DFT results

With PET-OMAD-S (machine-learned potential), we obtain for Bi2LaLi2Na [P-3m1, trigonal] an enthalpy of formation of -0.71 eV/atom.
With DFT-PBEsol, we obtain for CoV5Si2 [P-4m2, tetragonal] a V/N of 12.1 Å^3/atom.